gallium antimonide (space group Pa-3), at 2 GPa / r²SCAN / density of states within about 0.4 eV of the Fermi level 0.136 states/eV per atom / enthalpy relative to the R-3m structure -397.9 meV/atom
C2 Nb1 Si1 (space group R3m) / GGA-PBEsol / density of states within about 0.4 eV of the Fermi level 0.414 states/eV per atom
C4 Si2 Ta3 Ti3 (space group P3m1) / GGA-PBE / density of states within about 0.4 eV of the Fermi level 0.371 states/eV per atom
Cu7 In4 Ni1 (space group P-3m1), at 4 GPa / DFT-LDA / density of states within about 0.4 eV of the Fermi level 0.258 states/eV per atom
dicopper tin trisulfide (space group Cm), +2% uniaxial strain along [100] / r²SCAN / density of states within about 0.4 eV of the Fermi level 0.326 states/eV per atom / energy relative to the unstrained cell 1.328 meV/atom / uniaxial stress, positive in tension 1.155 GPa
Hf1 N3 Zr2 (space group P63/mmc) / WC / density of states within about 0.4 eV of the Fermi level 0.261 states/eV per atom
Pt3 Se8 V1 (space group P2/m) / PBE+D3(BJ) / density of states within about 0.4 eV of the Fermi level 0.391 states/eV per atom / spin polarisation near the Fermi level 48.77 % / largest spin moment on one atom 1.454 μB
Ga5 Ti1 V1 (space group Pmc21) / PW91 / density of states within about 0.4 eV of the Fermi level 0.493 states/eV per atom
Mo2 Nb2 S1 Se7 (space group P3m1), +1.6% uniaxial strain along [1-100] / PBE+rVV10L / density of states within about 0.4 eV of the Fermi level 0.383 states/eV per atom
Co1 K2 Se2 (space group Ibam), spins ferromagnetic / GGA-PBEsol / density of states within about 0.4 eV of the Fermi level 0.645 states/eV per atom / spin polarisation near the Fermi level -70.78 % / largest spin moment on one atom 2.138 μB
HfTi3Si4 (space group Pm) / RPBE / density of states within about 0.4 eV of the Fermi level 0.387 states/eV per atom
NbWTa2S3Te3Se2 (space group P3m1) / rVV10 / density of states within about 0.4 eV of the Fermi level 0.633 states/eV per atom
Re1 S8 Ti2 W1 (space group Pmm2) / r2SCAN+D3(BJ) / density of states within about 0.4 eV of the Fermi level 0.358 states/eV per atom
Nb2 O8 Ti1 W1 (space group Pm), +0.8% biaxial strain in the (001) plane / r²SCAN / density of states within about 0.4 eV of the Fermi level 0.469 states/eV per atom / mean in-plane stress, positive in tension 2.169 GPa
Mo1 Nb1 S8 W2 (space group P3m1) / GFN1-xTB (tight binding) / density of states within about 0.4 eV of the Fermi level 0.255 states/eV per atom / shear modulus (Hill average) 21.97 GPa / Young's modulus (Hill average) 58.57 GPa / elastic constant C11 166.9 GPa / elastic constant C12 40.07 GPa / elastic constant C13 13.92 GPa
Cu2 Mg1 O3 (space group Pmmn), -1.5% biaxial strain in the (001) plane / GGA-PBEsol / density of states within about 0.4 eV of the Fermi level 0.348 states/eV per atom / energy relative to the unstrained cell 3.895 meV/atom / mean in-plane stress, positive in tension -4.030 GPa
Ta1 Ti1 W2 (space group P-3m1), +2% uniaxial strain along [11-20], other dimensions held / GGA-PBE / density of states within about 0.4 eV of the Fermi level 1.015 states/eV per atom
Pt4S3Se3Te2 (space group Pm) / PBE+D3(BJ) / density of states within about 0.4 eV of the Fermi level 0.244 states/eV per atom
Al2 Cl1 N1 (space group P3m1) / DFT-LDA (remark: doubtful) / density of states within about 0.4 eV of the Fermi level 0.099 states/eV per atom
Nb5N6 (space group P63/mcm), -1% biaxial strain in the (10-10) plane / GGA-PBE (remark: doubtful) / density of states within about 0.4 eV of the Fermi level 0.289 states/eV per atom
N2 Nb1 Ti1 (space group P4/mmm) / r²SCAN / density of states within about 0.4 eV of the Fermi level 0.455 states/eV per atom
Sn2WMoS8 (space group Pmm2) / r²SCAN / density of states within about 0.4 eV of the Fermi level 0.294 states/eV per atom
Ge2 Si1 Zr1 (space group P-4m2) / GGA-PBEsol / density of states within about 0.4 eV of the Fermi level 0.591 states/eV per atom
Hf1 Mo2 N4 Zr1 (space group Cm) / GGA-PBEsol / density of states within about 0.4 eV of the Fermi level 0.245 states/eV per atom / energy relative to the Pmm2 order with 46% unlike pairs -170.9 meV/atom